DFT results

Compound; Space group; Case; Theory; Theoretical band gap [eV]
monoclinic Mo₄SSe₇; Pm, #6; +1.2% uniaxial deformation along [100]; rVV10; 0.63
Ba3SrSn4O12; Pmm2; +2.4% uniaxial strain along [100], other dimensions held; DFT-PBE; 1.07